Simulation summary

Crystal & Symmetry & Case & Theory & Remark & Result \\
\hline
YbNi2 & Fd-3m & neutral Ni-on-Yb antisite, 24-atom cell & GGA-PBEsol & - & spin polarization P close to the Fermi level -13.91 %; largest local magnetic moment (spin contribution) 0.167 μ_B \\
LaNi$_6$Si$_4$ & P$\bar{6}$m2, No. 187 & bismuth incorporated on the silicon sublattice (9-fold site), 1-in-12 replacement & r²SCAN & - & substitution energy E$_{sub}$ 2.66 eV \\
Al$_4$As$_4$CdSe & R3m, No. 160 & germanium incorporated on the arsenic sublattice (site 1 of 4), 1-in-16 replacement & r²SCAN+D3(BJ)-ATM & - & substitution energy E$_{sub}$ 2.08 eV \\
(1 0 0) tetragonal AgCs$_2$F$_4$ surface & - & film thickness 11.1 Å & optPBE-vdW & - & density of states within about 0.2 eV of the Fermi energy 0.421 states/eV per atom \\
Ti4VO8 & C2/m & neutral O vacancy (next to 2 Ti and 1 V), 26-atom cell, from the pure elements & r²SCAN+rVV10 & - & defect formation enthalpy ΔH$_f$ 5.57 eV \\
Sc4In4Te7Se & R3m & - & r²SCAN & - & calculated density 5.470 g/cm3; average nearest-neighbor distance 2.977 angstrom; cell parameter a 8.320 angstrom; c-axis lattice parameter 24.47 angstrom; average distance from Te to its 3 nearest neighbors 2.956 angstrom; average distance from Se to its 3 nearest neighbors 2.693 angstrom \\
HfSe$_6$TaZr & P3m1, No. 156 & chlorine incorporated on the selenium sublattice (site 2 of 6), 1-in-24 replacement & HSE06+D3(BJ) & doubtful: it includes the strain energy of another functional's geometry & substitution energy E$_{sub}$ -0.28 eV \\
ZrS & P4/nmm & W substituting for Zr, 1 in 16 & r²SCAN & - & substitution energy E$_{sub}$ 3.48 eV \\
zinc metagermanate ilmenite & - & tellurium incorporated on the germanium sublattice, 1-in-8 replacement & r²SCAN0 & - & calculated widest gap in the density of states around E$_F$ 3.465 eV; calculated energy gap between occupied and unoccupied states 3.465 eV \\
(0 1 0) BiNa$_3$O$_4$ surface & P2/c, No. 13 & film thickness 13.4 Å & HSE06@PBE & - & E$_{vac}$ − E$_{CBM}$ 3.55 eV \\
AsCl$_2$Hg$_2$ & C2/m, No. 12 & neutral mercury vacancy (next to 1 As and 1 Cl), pure-element reservoirs, 40-atom supercell & GGA-PBEsol & - & defect formation enthalpy ΔH$_f$ 2.94 eV \\
In$_{2}$AlGaO$_{6}$ & Cm, no. 8 & - & rev-vdW-DF2 & - & atomic volume 12.6 Å3/atom \\